ordered Mg₀.₁₂₅Zn₀.₈₇₅Se (F-43m), C dopant on a Zn site (CZn), ordered alloy, 24g site, 4 Se neighbours at a mean 2.46 Å by DD-RSH-CAM → highest stable charge 2 e, lowest stable charge -1 e
cadmium telluride, K dopant on a Cd site (KCd) by HSE06 (remark: a lower state may be missing; a further charge may be stable; not checked against measurements) → highest stable charge 1 e, lowest stable charge -1 e
ordered AlSb₀.₅As₀.₅ (P-4m2), H interstitial defect (Hᵢ), chemically ordered alloy by DD-RSH-CAM (remark: a lower state may be missing; this method missed its lab check) → highest stable charge 1 e, lowest stable charge -1 e
YAG (yttrium aluminum garnet) (Ia-3d), Ag interstitial defect (Agᵢ) by r²SCAN with HSE06 band edges (remark: a lower state may be missing; a further charge may be stable) → highest stable charge 3 e